{"compound": "gaseous Ti(SiH3)(NMe2)3", "system": "name: tris(dimethylamido)(silyl)titanium", "method": "binary-encounter-Bethe (BEB) theory on G0W0 levels//ωB97X-D3(BJ)", "remark": "not checked against measurements", "electron-impact ionisation rate coefficient for Maxwellian electrons at kT = 2 eV [m³/s]": 1.5e-15, "electron-impact ionisation rate coefficient for Maxwellian electrons at kT = 3 eV [m³/s]": 1e-14, "electron-impact ionisation rate coefficient for Maxwellian electrons at kT = 5 eV [m³/s]": 5.7e-14, "electron-impact ionisation rate coefficient for Maxwellian electrons at kT = 10 eV [m³/s]": 2.7e-13}
{"compound": "gaseous SnMe(NH2)", "system": "name: amido(methyl)tin", "method": "binary-encounter-Bethe (BEB) theory on G0W0 levels//ωB97X-D3(BJ)", "remark": "not checked against measurements", "electron-impact ionisation rate coefficient for Maxwellian electrons at kT = 2 eV [m³/s]": 6.8e-16, "electron-impact ionisation rate coefficient for Maxwellian electrons at kT = 3 eV [m³/s]": 4.2e-15, "electron-impact ionisation rate coefficient for Maxwellian electrons at kT = 5 eV [m³/s]": 2.2e-14, "electron-impact ionisation rate coefficient for Maxwellian electrons at kT = 10 eV [m³/s]": 9.3e-14}
{"compound": "gaseous Ni(CO)2(PH3)", "system": "name: dicarbonyl(phosphine)nickel", "method": "binary-encounter-Bethe (BEB) theory on G0W0 levels//ωB97X-D3(BJ)", "remark": "not checked against measurements", "electron-impact ionisation rate coefficient for Maxwellian electrons at kT = 2 eV [m³/s]": 7e-16, "electron-impact ionisation rate coefficient for Maxwellian electrons at kT = 3 eV [m³/s]": 4e-15, "electron-impact ionisation rate coefficient for Maxwellian electrons at kT = 5 eV [m³/s]": 2.1e-14, "electron-impact ionisation rate coefficient for Maxwellian electrons at kT = 10 eV [m³/s]": 1e-13}
{"compound": "gaseous SiF(SH)", "system": "name: fluoro(sulfanyl)silicon", "method": "binary-encounter-Bethe (BEB) theory on G0W0 levels//ωB97X-D3(BJ)", "remark": "not checked against measurements", "electron-impact ionisation rate coefficient for Maxwellian electrons at kT = 2 eV [m³/s]": 2.8e-16, "electron-impact ionisation rate coefficient for Maxwellian electrons at kT = 3 eV [m³/s]": 2.1e-15, "electron-impact ionisation rate coefficient for Maxwellian electrons at kT = 5 eV [m³/s]": 1.3e-14, "electron-impact ionisation rate coefficient for Maxwellian electrons at kT = 10 eV [m³/s]": 6.3e-14}
{"compound": "gaseous SeH(NEtMe)", "system": "name: (ethylmethylamido)hydridoselenium", "method": "binary-encounter-Bethe (BEB) theory on G0W0 levels//ωB97X-D3(BJ)", "remark": "not checked against measurements", "electron-impact ionisation rate coefficient for Maxwellian electrons at kT = 2 eV [m³/s]": 6e-16, "electron-impact ionisation rate coefficient for Maxwellian electrons at kT = 3 eV [m³/s]": 4.2e-15, "electron-impact ionisation rate coefficient for Maxwellian electrons at kT = 5 eV [m³/s]": 2.5e-14, "electron-impact ionisation rate coefficient for Maxwellian electrons at kT = 10 eV [m³/s]": 1.2e-13}
{"compound": "gaseous Si(CH2SiMe3)F3", "system": "name: trifluoro(trimethylsilylmethyl)silane", "method": "binary-encounter-Bethe (BEB) theory on G0W0 levels//ωB97X-D3(BJ)", "remark": "not checked against measurements", "electron-impact ionisation rate coefficient for Maxwellian electrons at kT = 2 eV [m³/s]": 2.3e-16, "electron-impact ionisation rate coefficient for Maxwellian electrons at kT = 3 eV [m³/s]": 2.5e-15, "electron-impact ionisation rate coefficient for Maxwellian electrons at kT = 5 eV [m³/s]": 2e-14, "electron-impact ionisation rate coefficient for Maxwellian electrons at kT = 10 eV [m³/s]": 1.2e-13}
{"compound": "gaseous Nb(tBu)Cl4", "system": "name: (tert-butyl)tetrachloroniobium", "method": "binary-encounter-Bethe (BEB) theory on Hartree-Fock orbitals with an ωB97M-V threshold", "remark": "not checked against measurements", "electron-impact ionisation rate coefficient for Maxwellian electrons at kT = 2 eV [m³/s]": 3.8e-16, "electron-impact ionisation rate coefficient for Maxwellian electrons at kT = 3 eV [m³/s]": 3.8e-15, "electron-impact ionisation rate coefficient for Maxwellian electrons at kT = 5 eV [m³/s]": 2.9e-14, "electron-impact ionisation rate coefficient for Maxwellian electrons at kT = 10 eV [m³/s]": 1.7e-13}
{"compound": "gaseous CoI(CO)2", "system": "name: dicarbonyliodocobalt", "method": "binary-encounter-Bethe (BEB) theory on G0W0 levels//ωB97X-D3(BJ)", "remark": "not checked against measurements", "electron-impact ionisation rate coefficient for Maxwellian electrons at kT = 2 eV [m³/s]": 7.9e-16, "electron-impact ionisation rate coefficient for Maxwellian electrons at kT = 3 eV [m³/s]": 4.9e-15, "electron-impact ionisation rate coefficient for Maxwellian electrons at kT = 5 eV [m³/s]": 2.5e-14, "electron-impact ionisation rate coefficient for Maxwellian electrons at kT = 10 eV [m³/s]": 1.1e-13}